Calculated properties

Compound  Space group  System  Theory  Remark  Calculated widest DOS gap near the Fermi level EF [eV]
Al4CO4 (aluminum tetraoxycarbide)  Cmc2_1, no. 36  substitutional Re on the Al site (ReAl) (site 3 of 3), 1 in 16  MGGAC  doubtful  1.462